| Crystal | Symmetry | Case | Theory | Result |
|---|---|---|---|---|
| Na2GaNb2N5 | P3m1 | - | r2SCAN meta-GGA | magnetic moment 0.00 μB/atom |
| Y2AgNiO5 | C2/m | - | r2SCAN+U | calculated least direct gap 0.48 eV |
| Ag5AlS4 | P-421c | - | r2SCAN+rVV10 | volume 19.5 Å³/atom |
| Y2NiSiO6 | P21 | - | HSE06 hybrid DFT | volume 12.2 Å³/atom |
| Lu2Mn2O5 | P-3m1 | - | r2SCAN+U | formation energy -2.97 eV/atom |
| NaIn4As3 | P-3m1 | - | r2SCAN+rVV10 | volume 27.7 Å³/atom |
| Cu3Si2O7 | P-3m1 | - | r2SCAN+U | largest atomic moment 0.67 μB; magnetisation 0.00 T; lead of parallel spins over the best other order -5.1 meV per magnetic atom |
| KTlBr4 | I41/a | (114) surface | r2SCAN+rVV10 | surface energy 0.19 J/m2 |
| PrNd3 | I4/mmm | (111) surface | r2SCAN meta-GGA | surface energy 0.92 J/m2 |
| LiV6O15 | Cm | - | r2SCAN meta-GGA | formation energy -2.50 eV/atom |
| CaRuO5 | P21/c | - | r2SCAN meta-GGA | calculated band gap 0.23 eV |
| Mo3CoP4 | P63/mmc | compare: mixture | BEEF-vdW | formation energy in BEEF-vdW -0.610 eV per atom; spread of the formation energy over BEEF-vdW's ensemble 0.149 eV per atom; spread of the energy above the mixture of its competing phases 1 meV per atom; share of the ensemble in which it lies below the mixture of its competing phases 32 % |